We ran DFT (LDA) on In4PN3 (P-43m, No. 215) (remark: doubtful: it includes the strain energy of another functional's geometry) and found that its mixing energy relative to InP and InN in the F-43m structure is 128.4 meV/atom.